Computed values

Task: estimate the HSE06 result for the As(Ga)-N(As) complex in zinc-blende GaAs (space group No. 216) (remark: at or just beyond a band edge in HSE06).
Answer: transition level above valence band (+1/0) -0.09 eV and transition level below conduction band (+1/0) 1.44 eV

Q: What does r2SCAN with HSE06 band edges give for the point defect I(Te) in Ag2SrBaTe2F2 (space group No. 99) (1a site at (0, 0, 0.81)) (remark: further charges may be stable)?
A: The transition level above valence band (+1/-1) is 2.01 eV and the transition level below conduction band (+1/-1) is 0.27 eV.

Q: What does r2SCAN with HSE06 band edges give for the point defect Al(Mg) in cubic Mg3As2 (space group No. 206)?
A: The transition level above valence band (+1/0) is 2.02 eV and the transition level below conduction band (+1/0) is 0.03 eV.

Q: What does r2SCAN with HSE06 band edges give for the point defect N(S) in Bi2Sr2O2S3 (space group No. 12) (Wyckoff position 4i (0.37, 0, 0.29))?
A: The transition level above valence band (0/-1) is 0.32 eV and the transition level below conduction band (0/-1) is 1.76 eV.

Q: What does DD-RSH-CAM give for the point defect Li(In) in β-NaFeO2-type InLiSe2?
A: The transition level above valence band (0/-2) is 1.78 eV and the transition level below conduction band (0/-2) is 1.53 eV.

Task: estimate the HSE06 result for the point defect Tm(Cd) in magnesium cadmium oxide MgCd3O4 (space group No. 215) (remark: 4f levels left out).
Answer: transition level above valence band (+1/0) 1.80 eV and transition level below conduction band (+1/0) 0.03 eV

Task: estimate the DD-RSH-CAM result for the point defect La(Ba) in W2BaTeO9 (space group No. 4) (remark: further charges may be stable).
Answer: transition level above valence band (+1/0) 4.40 eV and transition level below conduction band (+1/0) 1.37 eV

Q: What does HSE06 give for the point defect Mn(Al) in aluminum selenide Al2Se3 (space group No. 9) (4a site at (0, 0.07, 0))?
A: The transition level above valence band (0/-1) is 0.46 eV and the transition level below conduction band (0/-1) is 2.43 eV.

Task: estimate the r2SCAN with HSE06 band edges result for the point defect F(O) in lithium scandium oxide LiScO2 (space group No. 141) (remark: further charges may be stable).
Answer: transition level above valence band (+1/0) 5.34 eV and transition level below conduction band (+1/0) 0.41 eV

Q: What does HSE06 give for the point defect Mg(Y) in yttrium indium oxide Y3InO6 (space group No. 148) (remark: further charges may be stable)?
A: The transition level above valence band (+1/-1) is 1.14 eV and the transition level below conduction band (+1/-1) is 4.06 eV.

Task: estimate the HSE06 result for the point defect S(N) in o-Zr3N4 (Wyckoff position 4c at (0.36, 0.25, 0.48)) (remark: further charges may be stable).
Answer: transition level above valence band (+1/0) 1.98 eV and transition level below conduction band (+1/0) 0.00 eV

Q: What does r2SCAN with HSE06 band edges give for the point defect Ni(Mg) in bismuth magnesium oxide Bi2MgO4 (space group No. 12)?
A: The transition level above valence band (+2/+1) is 0.93 eV, the transition level below conduction band (+2/+1) is 2.30 eV, the transition level above valence band (+1/0) is 1.22 eV and the transition level below conduction band (+1/0) is 2.01 eV.

Task: estimate the HSE06 result for the Sn(C)-C(i) complex in C (space group No. 227) (remark: Sn_C–C_i(+2) may not be converged; Sn_C–C_i(+1) may not be converged; at or just beyond a band edge in HSE06).
Answer: transition level above valence band (+2/+1) -0.05 eV and transition level below conduction band (+2/+1) 5.36 eV

Q: What does r2SCAN+rVV10 with HSE06 band edges give for the point defect P(S) in barium palladium sulfide BaPdS2 (space group No. 63)?
A: The transition level above valence band (+1/0) is 0.55 eV, the transition level below conduction band (+1/0) is 0.65 eV, the transition level above valence band (0/-1) is 1.14 eV and the transition level below conduction band (0/-1) is 0.05 eV.

Task: estimate the DD-RSH-CAM result for Al on Si's site in β-MoSi2 (space group P6222).
Answer: transition level above valence band (0/-1) 0.00 eV and transition level below conduction band (0/-1) 0.37 eV

Task: estimate the r2SCAN+rVV10 with HSE06 band edges result for the point defect Fe(Sc) in rubidium terbium scandium telluride Rb2TbScTe4 (space group No. 10) (remark: 4f levels left out).
Answer: transition level above valence band (0/-1) 0.72 eV and transition level below conduction band (0/-1) 0.99 eV

Q: What does PBE0 give for the Be(Al)-Ge(Al) complex in wurtzite AlN?
A: The transition level above valence band (+1/0) is 0.83 eV and the transition level above valence band (0/-2) is 5.58 eV.

Q: What does r2SCAN with HSE06 band edges give for the point defect Va(Si) in MgSiAsP (space group No. 24) (remark: further charges may be stable)?
A: The transition level above valence band (-2/-3) is 1.83 eV and the transition level below conduction band (-2/-3) is 0.06 eV.

Q: What does HSE06 give for the Ta(Hf)-Y(Zr) complex in hafnium zirconium oxide HfZrO4 (space group No. 7) (compositionally ordered alloy) (remark: some electrons of Ta_Hf–Y_Zr(-3) may be the host's own)?
A: The transition level above valence band (-1/-3) is 5.24 eV and the transition level below conduction band (-1/-3) is 0.35 eV.

Task: estimate the HSE06 result for the point defect F(Te) in cadmium beryllium telluride Cd3BeTe4 (space group No. 215).
Answer: transition level above valence band (+1/-1) 1.18 eV and transition level below conduction band (+1/-1) 0.92 eV

Task: estimate the DD-RSH-CAM result for the point defect K(Ba) in InBa2SbSe5 (space group No. 36) (4a site at (0, 0.13, 0.38)) (remark: By its imaginary polar vibration the perfect crystal would distort at 0 K, and these numbers are for the undistorted form).
Answer: transition level above valence band (0/-1) 0.00 eV and transition level below conduction band (0/-1) 1.71 eV

Q: What does r2SCAN+rVV10 with HSE06 band edges give for In vacancy in InGeS3 (space group P-31m) (remark: further charges may be stable)?
A: The transition level above valence band (0/-2) is 0.96 eV, the transition level below conduction band (0/-2) is 0.95 eV, the transition level above valence band (-2/-3) is 1.49 eV and the transition level below conduction band (-2/-3) is 0.42 eV.

Q: What does DD-RSH-CAM give for the point defect Va(Ag) in Ag2GeTe2S (space group No. 36)?
A: The transition level above valence band (0/-1) is 0.05 eV and the transition level below conduction band (0/-1) is 0.74 eV.

Q: What does HSE06 give for Cr on Al's site in Al3O3N (space group R-3m) (site 9d at 0.5 0 0.5)?
A: The transition level above valence band (+1/0) is 1.06 eV, the transition level below conduction band (+1/0) is 4.79 eV, the transition level above valence band (0/-1) is 4.80 eV and the transition level below conduction band (0/-1) is 1.05 eV.

Task: estimate the HSE06 result for the point defect Va(Sb) in indium aluminum antimonide InAlSb2 (space group No. 115) (remark: further charges may be stable).
Answer: transition level above valence band (+1/0) 0.79 eV, transition level below conduction band (+1/0) 0.46 eV, transition level above valence band (0/-1) 0.80 eV, transition level below conduction band (0/-1) 0.46 eV, transition level above valence band (-1/-3) 1.23 eV and transition level below conduction band (-1/-3) 0.03 eV

Task: estimate the r2SCAN with HSE06 band edges result for the point defect Co(Ga) in CuAu-ordered AlGaAs2.
Answer: transition level above valence band (0/-1) 0.22 eV and transition level below conduction band (0/-1) 1.62 eV

Task: estimate the r2SCAN result for the Hf(Y)-Hf(Y) complex in cubic Y2O3.
Answer: transition level above valence band (+2/+1) 4.11 eV, transition level above valence band (+1/0) 4.34 eV and transition level above valence band (0/-1) 4.53 eV

Q: What does r2SCAN with HSE06 band edges give for the point defect Va(O) in CuLaOS (space group No. 129) (remark: further charges may be stable)?
A: The transition level above valence band (+2/+1) is 1.31 eV, the transition level below conduction band (+2/+1) is 1.58 eV, the transition level above valence band (+1/0) is 2.21 eV and the transition level below conduction band (+1/0) is 0.68 eV.

Task: estimate the HSE06 result for the F(O)-Va(O) complex in α-Al2O3 (remark: F_O–v_O(-2) has rearranged away from the named sites).
Answer: transition level above valence band (-1/-2) 7.94 eV and transition level below conduction band (-1/-2) 0.17 eV

Q: What does r2SCAN with HSE06 band edges give for the point defect Sr(Ag) in silver copper aluminum sulfide AgCuAl2S4 (space group No. 121)?
A: The transition level above valence band (+1/0) is 2.52 eV and the transition level below conduction band (+1/0) is 0.06 eV.

Task: estimate the HSE06 result for Cl on O's site in Ag2Zr(SeO3)2F2 (space group Cmce) (site 8f at 0 0.24 0.92).
Answer: transition level above valence band (+1/0) 1.40 eV, transition level below conduction band (+1/0) 2.35 eV, transition level above valence band (0/-1) 2.14 eV and transition level below conduction band (0/-1) 1.61 eV

Task: estimate the DD-RSH-CAM result for interstitial Li in Li8N2Se (space group I41md).
Answer: transition level above valence band (+1/0) 3.72 eV and transition level below conduction band (+1/0) 0.01 eV